Simulation summary

CuInSnS4 thiospinel (space group Imma, orthorhombic), electrons as charge carriers by HSE06 + SOC -> thermopower at 300 K for a doping level of 1e+18 cm⁻³ -431 uV/K, thermopower at 300 K for a doping level of 1e+19 cm⁻³ -243 uV/K, thermopower at 300 K for a doping level of 1e+20 cm⁻³ -87 uV/K, thermopower at 300 K for a doping level of 1e+21 cm⁻³ -21 uV/K
triclinic SrSi7P10 (space group P1, triclinic), electrons as charge carriers by HSE06 + SOC -> thermopower at 300 K for a doping level of 1e+18 cm⁻³ -414 uV/K, thermopower at 300 K for a doping level of 1e+19 cm⁻³ -228 uV/K, thermopower at 300 K for a doping level of 1e+20 cm⁻³ -106 uV/K, thermopower at 300 K for a doping level of 1e+21 cm⁻³ -35 uV/K
tetragonal SrPdF4 (space group I4/mcm, tetragonal), valence-band holes by HSE06 + SOC (remark: The holes are so heavy that they may hop rather than move in bands, which the calculation assumes) -> thermopower at 300 K for a doping level of 1e+18 cm⁻³ 802 uV/K, thermopower at 300 K for a doping level of 1e+19 cm⁻³ 603 uV/K, thermopower at 300 K for a doping level of 1e+20 cm⁻³ 405 uV/K, thermopower at 300 K for a doping level of 1e+21 cm⁻³ 208 uV/K
BaAgScS3 (space group P21/m), holes by HSE06 + SOC -> thermopower at 300 K for a doping level of 1e+18 cm⁻³ 501 uV/K, thermopower at 300 K for a doping level of 1e+19 cm⁻³ 306 uV/K, thermopower at 300 K for a doping level of 1e+20 cm⁻³ 135 uV/K, thermopower at 300 K for a doping level of 1e+21 cm⁻³ 26 uV/K
chalcopyrite AgGaSe2 (space group I-42d), holes by r²SCAN + SOC (remark: The undoped crystal's own electrons and holes change the coefficient by 10 μV/K or more up to 10¹⁸ per cm³ at 900 K, and the second set's often at heavier doping and lower temperature too. Those values hang on the gap, and on giving electrons and holes the same relaxation time. r2SCAN usually makes a gap too narrow. HSE06 gives these bands a gap of 1.41 eV) -> thermopower at 300 K for a doping level of 1e+18 cm⁻³ 436 uV/K, thermopower at 300 K for a doping level of 1e+19 cm⁻³ 251 uV/K, thermopower at 300 K for a doping level of 1e+20 cm⁻³ 126 uV/K, thermopower at 300 K for a doping level of 1e+21 cm⁻³ 63 uV/K
PtAs2 (space group Pa-3), electrons by HSE06 + SOC -> thermopower at 300 K for a doping level of 1e+18 cm⁻³ -353 uV/K, thermopower at 300 K for a doping level of 1e+19 cm⁻³ -171 uV/K, thermopower at 300 K for a doping level of 1e+20 cm⁻³ -57 uV/K, thermopower at 300 K for a doping level of 1e+21 cm⁻³ -38 uV/K
orthorhombic CaLu2O4 (space group Cmcm, orthorhombic), electrons as charge carriers by HSE06 + SOC -> thermopower at 300 K for a doping level of 1e+18 cm⁻³ -460 uV/K, thermopower at 300 K for a doping level of 1e+19 cm⁻³ -265 uV/K, thermopower at 300 K for a doping level of 1e+20 cm⁻³ -100 uV/K, thermopower at 300 K for a doping level of 1e+21 cm⁻³ -24 uV/K
monoclinic ordered MgTe0.5Se0.5 (space group Cm, monoclinic), electrons as charge carriers by HSE06 + SOC -> thermopower at 300 K for a doping level of 1e+18 cm⁻³ -289 uV/K, thermopower at 300 K for a doping level of 1e+19 cm⁻³ -118 uV/K, thermopower at 300 K for a doping level of 1e+20 cm⁻³ -32 uV/K
tetragonal SrGaAlSe4 (space group P4/nbm, tetragonal), electrons as charge carriers by r²SCAN + SOC -> thermopower at 300 K for a doping level of 1e+18 cm⁻³ -361 uV/K, thermopower at 300 K for a doping level of 1e+19 cm⁻³ -174 uV/K, thermopower at 300 K for a doping level of 1e+20 cm⁻³ -53 uV/K
monoclinic K2NaBP2 (space group C2/m, monoclinic), valence-band holes by HSE06 + SOC -> thermopower at 300 K for a doping level of 1e+18 cm⁻³ 602 uV/K, thermopower at 300 K for a doping level of 1e+19 cm⁻³ 405 uV/K, thermopower at 300 K for a doping level of 1e+20 cm⁻³ 217 uV/K, thermopower at 300 K for a doping level of 1e+21 cm⁻³ 58 uV/K
triclinic C2H9NO6P2 (space group P-1, triclinic), electrons as charge carriers by HSE06 + SOC -> thermopower at 300 K for a doping level of 1e+18 cm⁻³ -459 uV/K, thermopower at 300 K for a doping level of 1e+19 cm⁻³ -265 uV/K, thermopower at 300 K for a doping level of 1e+20 cm⁻³ -101 uV/K, thermopower at 300 K for a doping level of 1e+21 cm⁻³ -21 uV/K
rhombohedral ordered Hg0.5Zn0.5O (space group R-3m, rhombohedral), valence-band holes by HSE06 + SOC -> thermopower at 300 K for a doping level of 1e+18 cm⁻³ 724 uV/K, thermopower at 300 K for a doping level of 1e+19 cm⁻³ 526 uV/K, thermopower at 300 K for a doping level of 1e+20 cm⁻³ 330 uV/K, thermopower at 300 K for a doping level of 1e+21 cm⁻³ 151 uV/K
monoclinic Bi7O5F11 (space group C2, monoclinic), valence-band holes by r²SCAN + SOC (remark: The holes are so heavy that they may hop rather than move in bands, which the calculation assumes) -> thermopower at 300 K for a doping level of 1e+18 cm⁻³ 763 uV/K, thermopower at 300 K for a doping level of 1e+19 cm⁻³ 565 uV/K, thermopower at 300 K for a doping level of 1e+20 cm⁻³ 366 uV/K, thermopower at 300 K for a doping level of 1e+21 cm⁻³ 159 uV/K
NZP-type SrZr4(PO4)6, electrons as charge carriers by r²SCAN + SOC (remark: The electrons are so heavy that they may hop rather than move in bands, which the calculation assumes) -> thermopower at 300 K for a doping level of 1e+18 cm⁻³ -727 uV/K, thermopower at 300 K for a doping level of 1e+19 cm⁻³ -529 uV/K, thermopower at 300 K for a doping level of 1e+20 cm⁻³ -330 uV/K, thermopower at 300 K for a doping level of 1e+21 cm⁻³ -123 uV/K
BaAl2P2 (space group P21/c), electrons by r²SCAN + SOC (remark: The undoped crystal's own electrons and holes change the coefficient by 10 μV/K or more up to 10¹⁸ per cm³ at 900 K, and the second set's often at heavier doping and lower temperature too. Those values hang on the gap, and on giving electrons and holes the same relaxation time. r2SCAN usually makes a gap too narrow. HSE06 gives these bands a gap of 1.56 eV) -> thermopower at 300 K for a doping level of 1e+18 cm⁻³ -566 uV/K, thermopower at 300 K for a doping level of 1e+19 cm⁻³ -369 uV/K, thermopower at 300 K for a doping level of 1e+20 cm⁻³ -183 uV/K, thermopower at 300 K for a doping level of 1e+21 cm⁻³ -64 uV/K
hexagonal Ca2NI (space group P6_3/mmc, hexagonal), valence-band holes by HSE06 + SOC -> thermopower at 300 K for a doping level of 1e+18 cm⁻³ 419 uV/K, thermopower at 300 K for a doping level of 1e+19 cm⁻³ 228 uV/K, thermopower at 300 K for a doping level of 1e+20 cm⁻³ 82 uV/K, thermopower at 300 K for a doping level of 1e+21 cm⁻³ 69 uV/K
hexagonal DyIr3B2 (space group P6/mmm, hexagonal), valence-band holes by DFT-HSE06 -> thermopower at 300 K for a doping level of 1e+18 cm⁻³ -6 uV/K, thermopower at 300 K for a doping level of 1e+19 cm⁻³ -6 uV/K, thermopower at 300 K for a doping level of 1e+20 cm⁻³ -6 uV/K, thermopower at 300 K for a doping level of 1e+21 cm⁻³ -5 uV/K
orthorhombic BaAg2SiSe4 (space group I222, orthorhombic), electrons as charge carriers by r²SCAN + SOC (remark: The undoped crystal's own electrons and holes change the coefficient by 10 μV/K or more up to 10¹⁸ per cm³ at 900 K, and the second set's often at heavier doping and lower temperature too. Those values hang on the gap, and on giving electrons and holes the same relaxation time. r2SCAN usually makes a gap too narrow. HSE06 gives these bands a gap of 1.23 eV) -> thermopower at 300 K for a doping level of 1e+18 cm⁻³ -311 uV/K, thermopower at 300 K for a doping level of 1e+19 cm⁻³ -135 uV/K, thermopower at 300 K for a doping level of 1e+20 cm⁻³ -53 uV/K
Bi2Ge3S6 (space group C2/m), electrons by r²SCAN + SOC (remark: The undoped crystal's own electrons and holes change the coefficient by 10 μV/K or more up to 10¹⁸ per cm³ at 300 K, up to 10¹⁹ at 600 K and up to 10²⁰ at 900 K, and the second set's often at heavier doping and lower temperature too. Those values hang on the gap, and on giving electrons and holes the same relaxation time. r2SCAN usually makes a gap too narrow. HSE06 gives these bands a gap of 0.38 eV) -> thermopower at 300 K for a doping level of 1e+18 cm⁻³ -273 uV/K, thermopower at 300 K for a doping level of 1e+19 cm⁻³ -157 uV/K, thermopower at 300 K for a doping level of 1e+20 cm⁻³ -42 uV/K, thermopower at 300 K for a doping level of 1e+21 cm⁻³ -28 uV/K
NH6PO4 (space group I-42d), holes by r²SCAN + SOC (remark: The holes are so heavy that they may hop rather than move in bands, which the calculation assumes) -> thermopower at 300 K for a doping level of 1e+18 cm⁻³ 820 uV/K, thermopower at 300 K for a doping level of 1e+19 cm⁻³ 621 uV/K, thermopower at 300 K for a doping level of 1e+20 cm⁻³ 423 uV/K, thermopower at 300 K for a doping level of 1e+21 cm⁻³ 227 uV/K
orthorhombic RuGa2 (space group Fddd, orthorhombic), electrons as charge carriers by r²SCAN + SOC (remark: The undoped crystal's own electrons and holes change the coefficient by 10 μV/K or more up to 10¹⁸ per cm³ at 300 K, up to 10²⁰ at 600 K and up to 10²⁰ at 900 K, and the second set's often at heavier doping and lower temperature too. Those values, of which some even have their sign reversed, hang on the gap, and on giving electrons and holes the same relaxation time. HSE06 gives these bands a gap of 0.59 eV) -> thermopower at 300 K for a doping level of 1e+18 cm⁻³ -505 uV/K, thermopower at 300 K for a doping level of 1e+19 cm⁻³ -463 uV/K, thermopower at 300 K for a doping level of 1e+20 cm⁻³ -270 uV/K, thermopower at 300 K for a doping level of 1e+21 cm⁻³ -104 uV/K
monoclinic BiIn2GaS6 (space group P2_1/m, monoclinic), electrons as charge carriers by HSE06 + SOC -> thermopower at 300 K for a doping level of 1e+18 cm⁻³ -503 uV/K, thermopower at 300 K for a doping level of 1e+19 cm⁻³ -308 uV/K, thermopower at 300 K for a doping level of 1e+20 cm⁻³ -131 uV/K, thermopower at 300 K for a doping level of 1e+21 cm⁻³ -45 uV/K
trigonal K2GeF6, electrons as charge carriers by r²SCAN + SOC -> thermopower at 300 K for a doping level of 1e+18 cm⁻³ -439 uV/K, thermopower at 300 K for a doping level of 1e+19 cm⁻³ -246 uV/K, thermopower at 300 K for a doping level of 1e+20 cm⁻³ -88 uV/K, thermopower at 300 K for a doping level of 1e+21 cm⁻³ -21 uV/K
monoclinic LaY3S6 (space group P2_1/m, monoclinic), electrons as charge carriers by r²SCAN + SOC -> thermopower at 300 K for a doping level of 1e+18 cm⁻³ -468 uV/K, thermopower at 300 K for a doping level of 1e+19 cm⁻³ -273 uV/K, thermopower at 300 K for a doping level of 1e+20 cm⁻³ -105 uV/K, thermopower at 300 K for a doping level of 1e+21 cm⁻³ -20 uV/K